First-principles data

Calculations on the post-reaction complex of the ligand exchange WCl5 + AlH3 → WHCl4 + AlH2Cl in the gas phase (2S+1 = 2) with PW6B95-D3(BJ)//ωB97X-D3(BJ) (ωB97X-V for some structures) (remark: not checked against measurements; strong spin-orbit coupling is left out) yield a relative enthalpy at 298 K (vs. separated reactants) of -229.1 kJ mol⁻¹.

Calculations on the reactant complex of the gas-phase abstraction WH2Cp2 + OH → WHCp2 + H2O (2S+1 = 2) with ωB97M-V//ωB97X-D3(BJ) (remark: not checked against measurements; strong spin-orbit coupling is left out) yield a relative enthalpy at 298 K (vs. separated reactants) of -122.1 kJ mol⁻¹.

Calculations on the reactant complex of the gas-phase oxidative addition Ru(Me-amd)2(CO) + H2O → RuH(Me-amd)2(OH)(CO) (singlet; Me-amd: N,N'-dimethylacetamidinate) with PW6B95-D3(BJ)//ωB97X-D3(BJ) (remark: not checked against measurements) yield a relative enthalpy at 298 K (vs. separated reactants) of -73.4 kJ mol⁻¹.

With PW6B95-D3(BJ)//ωB97X-D3(BJ), we obtain for the reactant complex for the gas-phase reaction of SiCl3(CH2CH2CH3) with Si(NH2)(OSiH3)3 to give Si(OSiH3)3(NHSiCl2(CH2CH2CH3)) and HCl (singlet; second reactant: a molecular model of an amino group on oxide; surface modeled: silicon oxynitride) (remark: not checked against measurements) a relative enthalpy at 298 K (vs. separated reactants) of -27.9 kJ mol⁻¹.

With r²SCAN-D4//ωB97X-D3(BJ), we obtain for the product complex that precedes separation into CH3CHSH and Si(OH)(OSiH3)3 in the vapor-phase CH3CH2SH + Si(O)(OSiH3)3 reaction (doublet; second reactant: a molecular model of a non-bridging oxygen, which is an Si-O radical; surface modeled: silica) (remark: not checked against measurements) a relative enthalpy at 298 K (vs. separated reactants) of -149.3 kJ mol⁻¹.

With r²SCAN-D4//ωB97X-D3(BJ), we obtain for the reactant complex of the gas-phase oxidative addition Pt(CH3)2 + H2O → PtH(CH3)2(OH) (singlet) (remark: not checked against measurements) a relative enthalpy at 298 K (vs. separated reactants) of -50.2 kJ mol⁻¹.

With PW6B95-D3(BJ)//ωB97X-D3(BJ), we obtain for an intermediate in the gas-phase ligand-exchange reaction NbBr5 + Al(CH3)2Cl → NbBr4Cl + Al(CH3)2Br (spin singlet, original and newly formed bonds coexisting) (remark: not checked against measurements) a relative enthalpy at 298 K (vs. separated reactants) of -94.5 kJ mol⁻¹.

With r²SCAN-D4//ωB97X-D3(BJ), we obtain for an intermediate of the gas-phase ligand exchange HfCl4 + Al(CH3)3 → Hf(CH3)Cl3 + Al(CH3)2Cl (singlet, with both the old and the new bonds) (remark: not checked against measurements) a relative enthalpy at 298 K (vs. separated reactants) of -71.4 kJ mol⁻¹.

With r²SCAN-D4//ωB97X-D3(BJ), we obtain for the reactant complex of the gas-phase abstraction Co(acac)2 + H → Co(CH3C(O)CHC(CH2)O)(acac) + H2 (quintet; acac: acetylacetonate) (remark: not checked against measurements) a relative enthalpy at 298 K (vs. separated reactants) of -0.2 kJ mol⁻¹.

Calculations on the reactant complex of the gas-phase reaction HfCpCl3 + Si(OOH)(OSiH3)3 → Hf(OOSi(OSiH3)3)CpCl2 + HCl (singlet; second reactant: a molecular model of a hydroperoxide; surface modeled: silica) with ωB97M-V//ωB97X-D3(BJ) (remark: not checked against measurements) yield a relative enthalpy at 298 K (vs. separated reactants) of -60.2 kJ mol⁻¹.

With PBE0-D3(BJ)//ωB97X-D3(BJ), we obtain for an intermediate of the gas-phase reaction Al(CH3CH(CH3)O)(CH3)2 + cyclo[OSiH2OSiH2OSiH2OSiH2] → Al(OSiH2OSiH2OSiH2OSiH2OCH(CH3)2)(CH3)2 (singlet, with both the old and the new bonds; second reactant: a molecular model of a siloxane ring of four Si; surface modeled: silica) (remark: not checked against measurements) a relative enthalpy at 298 K (vs. separated reactants) of -99.0 kJ mol⁻¹.

With r²SCAN-D4//ωB97X-D3(BJ), we obtain for the reactant complex (RC) for Si(OCH3)3(CH2CH2CH3) + Si(O)(OSiH3)3 → Si(OCH3)3(CHCH2CH3) + Si(OH)(OSiH3)3 in the gas phase (doublet; second reactant: a molecular model of a non-bridging oxygen, which is an Si-O radical; surface modeled: silica) (remark: not checked against measurements) a relative enthalpy at 298 K (vs. separated reactants) of -51.0 kJ mol⁻¹.

With PBE0-D3(BJ)//ωB97X-D3(BJ), we obtain for the entrance-channel complex of the gas-phase CuCl + AlH(CH3)2 → CuH + Al(CH3)2Cl exchange reaction (singlet state) (remark: not checked against measurements) a relative enthalpy at 298 K (vs. separated reactants) of -153.1 kJ mol⁻¹.

With PBE0-D3(BJ)//ωB97X-D3(BJ), we obtain for the entrance-channel complex of the protolysis MoCl4(g) + (CH3)3CNH2(g) → Mo((CH3)3CNH)Cl3(g) + HCl(g) (in the S = 1 spin state) (remark: not checked against measurements) a relative enthalpy at 298 K (vs. separated reactants) of -109.0 kJ mol⁻¹.

With PBE0-D3(BJ)//ωB97X-D3(BJ), we obtain for the product complex of the gas-phase ligand exchange RhCp(CO)2 + AlH3 → RhH(CO)2 + AlH2Cp (singlet) (remark: not checked against measurements) a relative enthalpy at 298 K (vs. separated reactants) of -110.6 kJ mol⁻¹.

Calculations on an intermediate of the gas-phase ligand exchange InCp + AlCl3 → InCl + AlCpCl2 (spin singlet, original and newly formed bonds coexisting) with PBE0-D3(BJ)//ωB97X-D3(BJ) (remark: not checked against measurements) yield a relative enthalpy at 298 K (vs. separated reactants) of -95.0 kJ mol⁻¹.